{"compound": "CaPtP(110) slab", "space_group": "No. 26", "system": "slab thickness = 3.8 Å", "method": "r²SCAN", "specific surface energy [J/m²]": 1.09}
{"compound": "Ag9Cu", "space_group": "P4/m", "system": "(110) surface, 9.0 Å film", "method": "EAM (force field)", "specific surface energy [J/m²]": 1.08}
{"compound": "SrPdP(001) slab", "space_group": "No. 198", "system": "slab thickness = 9.5 Å", "method": "BLYP", "remark": "doubtful: it includes the strain energy of another functional's geometry", "specific surface energy [J/m²]": 0.72}
{"compound": "CoCu2Al(11-20) slab", "space_group": "No. 160", "system": "slab thickness = 5.2 Å", "method": "EAM (force field)", "specific surface energy [J/m²]": 1.65}
{"compound": "InGa2B2Sb5(11-20) slab", "space_group": "No. 160", "system": "slab thickness = 4.1 Å", "method": "r²SCAN", "specific surface energy [J/m²]": 0.33}
{"compound": "NiSnSb2(11-20) slab", "space_group": "No. 156", "system": "slab thickness = 6.1 Å", "method": "mBEEF", "remark": "doubtful: it includes the strain energy of another functional's geometry", "specific surface energy [J/m²]": 0.31}
{"compound": "SrAuAs(110) slab", "space_group": "No. 109", "system": "slab thickness = 4.6 Å", "method": "LDA", "remark": "doubtful: it includes the strain energy of another functional's geometry", "specific surface energy [J/m²]": 0.79}
{"compound": "Sc4AgCu2Ga(10-10) slab", "space_group": "No. 166", "system": "slab thickness = 4.0 Å", "method": "r²SCAN+D3(BJ)", "specific surface energy [J/m²]": 1.72}
{"compound": "MnNiSn", "space_group": "P63/mmc", "system": "(10-10) surface, 11.2 Å film", "method": "LDA", "remark": "doubtful: it includes the strain energy of another functional's geometry", "specific surface energy [J/m²]": 1.87}
{"compound": "Rb2CdF4(001) slab", "space_group": "No. 139", "system": "slab thickness = 13.8 Å", "method": "PBEsol", "specific surface energy [J/m²]": 0.20}
{"compound": "Pd2Au3Sn2(010) slab", "space_group": "No. 12", "system": "slab thickness = 8.7 Å", "method": "PBEsol", "specific surface energy [J/m²]": 1.13}
{"compound": "WMoAl2(110) slab", "space_group": "No. 99", "system": "slab thickness = 6.8 Å", "method": "r²SCAN", "specific surface energy [J/m²]": 2.04}
{"compound": "TiGeO4(100) slab", "space_group": "No. 12", "system": "slab thickness = 4.7 Å", "method": "HSE06", "specific surface energy [J/m²]": 1.29}
{"compound": "Cs2MgCl4", "space_group": "I4/mmm", "system": "(100) surface, 7.6 Å film", "method": "PET-MAD-S 1.6 (machine-learned potential)", "specific surface energy [J/m²]": 0.25}
{"compound": "TiPtSi2(100) slab", "space_group": "No. 31", "system": "slab thickness = 6.0 Å", "method": "PBEsol", "remark": "doubtful: the reference from which the result counts may be unsound", "specific surface energy [J/m²]": 1.34}
{"compound": "AgZnPO4 (silver zinc phosphate)", "space_group": "No. 82", "system": "(100) facet, slab thickness = 10.2 Å", "method": "r²SCAN", "specific surface energy [J/m²]": 0.64}
{"compound": "Ag8In3", "space_group": "C2/m", "system": "(100) surface, 9.0 Å film", "method": "r²SCAN", "specific surface energy [J/m²]": 0.97}
{"compound": "Co3AuSn2(10-10) slab", "space_group": "No. 164", "system": "slab thickness = 7.5 Å", "method": "r²SCAN+rVV10", "remark": "doubtful: it includes the strain energy of another functional's geometry", "specific surface energy [J/m²]": 1.12}
{"compound": "VNi(001) slab", "space_group": "No. 129", "system": "slab thickness = 10.8 Å", "method": "PBEsol+SOC", "remark": "doubtful: it includes the strain energy of another functional's geometry", "specific surface energy [J/m²]": 3.46}
{"compound": "Nb5Se4(110) slab", "space_group": "No. 87", "system": "slab thickness = 20.9 Å", "method": "PBEsol", "specific surface energy [J/m²]": 0.77}
{"compound": "Sr2Cu2CoO2Se2(100) slab", "space_group": "No. 139", "system": "slab thickness = 3.9 Å", "method": "SevenNet-0 (machine-learned potential)", "specific surface energy [J/m²]": 0.59}
{"compound": "HgZnSSe", "space_group": "Pm", "system": "(010) surface, 18.1 Å film", "method": "PET-MAD-S 1.6 (machine-learned potential)", "specific surface energy [J/m²]": 0.25}
{"compound": "La5NiTe2", "space_group": "Pbam", "system": "(010) surface, 12.5 Å film", "method": "PET-OMat-S (machine-learned potential)", "specific surface energy [J/m²]": 0.61}
{"compound": "Cu2AlBSe4", "space_group": "I-4", "system": "(100) surface, 5.4 Å film", "method": "HISS+SOC", "remark": "doubtful: it includes the strain energy of another functional's geometry", "specific surface energy [J/m²]": 0.77}
{"compound": "Ta2Nb4CN5(100) slab", "space_group": "No. 12", "system": "slab thickness = 16.9 Å", "method": "HSE06", "remark": "doubtful: it includes the strain energy of another functional's geometry", "specific surface energy [J/m²]": 2.67}
{"compound": "MgCd2S3(010) slab", "space_group": "No. 36", "system": "slab thickness = 10.6 Å", "method": "HSE06", "specific surface energy [J/m²]": 0.44}
{"compound": "CuP4(010) slab", "space_group": "No. 14", "system": "slab thickness = 9.7 Å", "method": "PBEsol", "specific surface energy [J/m²]": 0.64}
{"compound": "CrN2", "space_group": "P-6m2", "system": "(11-20) surface, 9.4 Å film", "method": "MACE-MPA-0+D3(BJ) (machine-learned potential)", "specific surface energy [J/m²]": 2.80}
{"compound": "Mg2C3 (dimagnesium tricarbide)", "space_group": "No. 12", "system": "(010) facet, slab thickness = 14.0 Å", "method": "HSE03", "remark": "doubtful: it includes the strain energy of another functional's geometry", "specific surface energy [J/m²]": 0.72}
{"compound": "Mg2IrAl3(10-10) slab", "space_group": "No. 194", "system": "slab thickness = 9.1 Å", "method": "PBEsol", "specific surface energy [J/m²]": 1.04}
{"compound": "ZnO (zinc(II) oxide)", "space_group": "No. 61", "system": "(100) facet, slab thickness = 8.2 Å", "method": "PBEsol", "specific surface energy [J/m²]": 0.64}
{"compound": "CdSn4Te5(110) slab", "space_group": "No. 79", "system": "slab thickness = 20.9 Å", "method": "PBEsol", "specific surface energy [J/m²]": 0.32}